Calculated properties

According to r2SCAN+rVV10, the band of the symmetric N-H stretch of hydrogen-bonded NH2 bonded to Si (one mode per cell) at the reacting site before the step N-MoF5* + NH3 → N-MoF4(NH2)* + HF (earlier: MoF6 binds at N-H and loses F as HF; one surface proton had also moved) on β-Si3N4(0001) with 6.0 NH2 and 6.0 NH per nm² (1.5 nm² cell) has a length of the H···F or H···N hydrogen bond of 2.38 Å.